| formula | space group | system | method | remark | calculated occupied-unoccupied gap [eV] |
|---|---|---|---|---|---|
| CdHgSeTe | Pmm2 | neutral Te-on-Hg antisite, 32-atom cell | PBEsol+D3(BJ) | doubtful: the moment doesn't fit the electron count, so bands are partly filled on this k-mesh | 0.000 |
| ordered Ga0.75Al0.25N | Amm2, No. 38 | neutral missing N atom (v(N)) (next to 4 Ga), calculated in a cell of 32 atoms | GGA-PBEsol | - | 0.000 |